HSE06 on r2SCAN geometries run on amorphous InGaZnO4, In atom (with a share of the trapped electrons; neighbours O at 2.19, 2.21, 2.27 and 2.40 Å; nearest metal Zn at 3.09 Å; 2.66 Å from the defect) at interstitial H (charge -1; as a hydroxyl; nearest metals Ga at 2.3 Å, Ga at 2.4 Å, Zn at 2.4 Å, In at 2.6 Å and Zn at 2.7 Å) (remark: such values missed their lab check, which had only other elements; a learned potential made the glass; it may ionize in a larger cell; metals trap two of the electrons, and in HSE06 such forms are almost never as stable as charge +1; includes a lasting rearrangement of the glass) finished: ¹¹⁵In quadrupole coupling C_Q (eQV_zz/h) = 145 MHz, asymmetry parameter of the nuclear quadrupole interaction = 0.46